Calculated properties

Crystal	Space group	Theory	Formation energy from the elements [eV atom⁻¹]
Cd3STe2	C2	HSE06 hybrid DFT	-0.51